Formula, Symmetry, Theory, Electronic permittivity by r2SCAN, experimental value
Cs5RbPtTe2, Pm, r2SCAN meta-GGA, 4.32, -
Rb2NaTmF6, I4/m, r2SCAN meta-GGA, 2.06, -
Bi3InS6, P2_1/m, r2SCAN meta-GGA, 11.25, -
BaHgSe, P6_3/mmc, r2SCAN meta-GGA, 8.79, -
NaSiB3, R-3m, r2SCAN meta-GGA, 7.19, -
RbHgBr3, P4/mmm, r2SCAN meta-GGA, 4.23, -
LiTlAgInSe4, I-4, r2SCAN meta-GGA, 7.88, -
Be2GaGeSiN5, C222, r2SCAN meta-GGA, 4.75, -
ordered Na0.5Li2.5Ga3.5Al0.5SbTe6, P1, r2SCAN meta-GGA, 7.44, -
Ga16BiAs15, P-4m2, r2SCAN meta-GGA, 12.32, -
InAsO4, Cmcm, r2SCAN meta-GGA, 3.44, -
orthorhombic perovskite CaZrO3, -, r2SCAN meta-GGA, 4.27, -
Ga2S3, I-42d, r2SCAN meta-GGA, 5.78, "Ga2S3 (γ, F-43m): electronic permittivity = 5.8 (298 K, infrared reflectivity)"
MgSc4Al6O16, C2, r2SCAN meta-GGA, 3.44, -
LaBN2, P-1, r2SCAN meta-GGA, 6.26, -
ordered BaGe1.5Si0.5O5, P2_1, r2SCAN meta-GGA, 2.81, -
ordered Hg0.5Cd0.25Zn0.25S, P222_1, r2SCAN meta-GGA, 7.72, -
Ge2Sb2O9, C2/c, r2SCAN meta-GGA, 4.33, -
NaScS2, R-3m, r2SCAN meta-GGA, 5.50, -
SeO2, Pmc2_1, r2SCAN meta-GGA, 3.77, -
ordered CuIn0.5Al0.5S2, I-4, r2SCAN meta-GGA, 6.82, -
CaZrS3, R-3, r2SCAN meta-GGA, 6.23, -
MgBeSn2As4, I-4, r2SCAN meta-GGA, 10.96, -
WTeS, Pnnm, r2SCAN meta-GGA, 13.03, -
Pb3O4, P21/c, r2SCAN meta-GGA, 5.32, -
Cs2PdTe2, Pmmn, r2SCAN meta-GGA, 6.67, -
Ca4Sc7HfZr4AsS23, P1, r2SCAN meta-GGA, 6.56, -
LiAgAu2Ti2O6, Cmcm, r2SCAN meta-GGA, 8.18, -
BaPbGaTaO6, F-43m, r2SCAN meta-GGA, 5.25, -
RaSmCdPSe2, Pnma, r2SCAN meta-GGA, 7.76, -
ordered CuAlTe0.5S1.5, C2, r2SCAN meta-GGA, 6.75, -
Pb2CoTaO6, Fm-3m, r2SCAN meta-GGA, 7.49, -